DFT results

Formula & System & Method & Remark & Result \\
\hline
interstitial F in a non-crystalline In-Ga-Zn mixed oxide (In:Ga:Zn = 2:1:2 by moles of metal) & site where it relaxes to a fluoride ion in the -1 charge state, F coordinated to two Zn (1.94, 2.15 Å) and one In (2.36 Å), Fermi level at the CBM, referenced to ½F2 & HSE06 (relaxed in HSE06) & a learned potential made the glass; not checked against measurements; one site in one model; includes a lasting rearrangement of the glass & defect formation energy, q = -1 -3.28 eV \\
SiH3 adsorbed on Si-terminated NiSi2(111) precovered with 13.0 Ni per nm² & 1.15 nm² cell & r2SCAN+rVV10//rev-vdW-DF2 & the same calculation in rev-vdW-DF2 missed its lab check on clean surfaces & formation energy w.r.t. SiH4(g) + H2(g) -2.27 eV; shift in adsorption energy vs. the clean surface (positive if weaker) -1.51 eV \\
Al(N(CH3)2)F on the Al-terminated NiAl(100) surface & - & r2SCAN+rVV10//rev-vdW-DF2 & the same calculation in rev-vdW-DF2 missed its lab check & reaction energy of formation from solid aluminum and the gases CH4, NH3, HF and H2 -1.78 eV \\
interstitial F in amorphous InGaZnO4 (cooled at 270 K/ps) & at a site where it rests at charge -1 as a fluoride ion, with F bonded to In at 2.09 Å, In at 2.26 Å, Fermi level at the conduction band minimum, against ½F2 & HSE06 & a learned potential made the glass; not checked against measurements; one site in one model & defect formation energy, q = -1 -3.71 eV \\